Simulation summary

We ran SevenNet-l3i5 (machine-learned potential) on a neutral vacancy on the O sublattice (6-fold site) in potassium metaborate (space group R$\bar{3}$c) (48-atom cell, from the pure elements) and found that its formation energy is 5.84 eV. We ran HSE06 on a neutral vacancy on the Zr sublattice (next to 4 In and 8 Zr) in HfZr$_6$In (space group P4/mmm) (32-atom cell, from the pure elements) (remark: doubtful: it includes the strain energy of another functional's geometry) and found that its formation energy is 1.77 eV. When a neutral O interstitial in In5As2Sb3 (space group Cm) (30-atom cell, from the pure elements) is calculated with PBEsol, the formation energy is -0.97 eV. We ran LDA on a neutral F interstitial in CsRbTeF$_6$ (space group P3) (27-atom cell, from the pure elements) (remark: doubtful: it includes the strain energy of another functional's geometry) and found that its formation energy is -1.15 eV. When a neutral vacancy on the Zn sublattice in Pd$_8$Zn$_2$As (space group Immm) (33-atom cell, from the pure elements) is calculated with HSE06 (remark: doubtful: it includes the strain energy of another functional's geometry), the formation energy is 2.84 eV. We ran r2SCAN on neutral antisite Br on the Pd sublattice in Tl$_2$PdBr$_4$ (space group P4/mmm) (28-atom cell, from the pure elements) and found that its formation energy is 1.89 eV. When a neutral vacancy on the P sublattice (next to 4 In) in ordered In$_{0.8}$Ga$_{0.2}$P$_{0.4}$Sb$_{0.6}$ (space group P1) (30-atom cell, from the pure elements) is calculated with r²SCAN+D3(BJ), the formation energy is 2.52 eV. We ran r2SCAN on a neutral Pd interstitial in PdAg15 (space group P-6m2) (32-atom cell, Ag-rich) (remark: doubtful) and found that its formation energy is 3.35 eV. We ran PET-OMAD-S (machine-learned potential) on neutral antisite Mo on the Pt sublattice in MoCr$_4$Pt (space group F$\bar{4}$3m) (24-atom cell, from the pure elements) and found that its formation energy is 0.23 eV. When a neutral W-on-Ta antisite in TaWSSe3 (space group P-3m1) (36-atom cell, from the pure elements) is calculated with PET-MAD-S 1.6 (machine-learned potential) (remark: doubtful: it includes the strain energy of another functional's geometry), the formation energy is 0.62 eV. We ran HSE06 on a neutral vacancy on the O sublattice (site 8 of 8) in ordered Cd$_2$Sn$_{2.5}$Ge$_{0.5}$O$_8$ (space group P$\bar{1}$) (26-atom cell, from the pure elements) and found that its formation energy is 2.88 eV. When a neutral vacancy on the W sublattice (site 1 of 2) in W$_2$Ru$_5$Co (space group Amm2) (32-atom cell, from the pure elements) is calculated with r2SCAN, the formation energy is 3.42 eV.